Formula  Space group  System  Theory  Conduction band minimum below the vacuum level [eV]
IrLa2SrO6  P2_1/c  (10-1) surface plane, top layer O, then O and O, from the bulk band edges  r2SCAN meta-GGA  3.15
digallium trisulfide  Imm2  (010) surface plane, top layer GaS, then S, from the bulk band edges  r2SCAN meta-GGA  4.37
Zr2ZnAg2F14  C2/m  (100) surface plane, top layer AgF3, then Zr, from the bulk band edges  r2SCAN meta-GGA  7.34
In4P6S18  P2_1/c  (101) surface plane, top layer 2 S (out of In2P2S6), then PS3 (out of InP2S6), InPS3 (out of InP2S6), In2P2S4 (out of In2P2S6) and InP2S6, from the bulk band edges  r2SCAN+rVV10  4.57
Mn2CaP2  I4/mmm  (103) surface plane, top layer Mn, then P, from the bulk band edges  HSE06 hybrid DFT  3.23
N2H7Zn4P3O12  P-1  (01-1) surface plane, top layer H (out of H2O), then O, HO (out of H2O) and N, from the bulk band edges  HSE06 hybrid DFT  1.92
C12H10N2O4SZn  C2/c  (001) surface plane, top layer H, then C, from the bulk band edges  r2SCAN+rVV10  3.50
Ta2SrBaO7  Immm  (100) surface plane, top layer Ta2SrBaO7, then Ta2SrBaO7, from the bulk band edges  HSE06 hybrid DFT  2.49